DFT results

With B3LYP-D4/C-PCM with 12 explicit outer waters, we obtain for the aqueous [Si(C6H5O7)(OH)3]²⁻ ion (trigonal bipyramidal, singlet, ligand bound by 1 alcohol O and 1 carboxyl O, protonated at carboxyl O; ligand, in any protonation state: citrate) a mean bond length from Si to the ligand's alcohol O of 1.685 Å, a mean bond length from Si to the ligand's carboxyl O of 1.907 Å, a mean bond length from Si to hydroxide of 1.686 Å, a number of hydrogen bonds donated to the outer waters of 3 and a number of hydrogen bonds accepted from the outer waters of 9.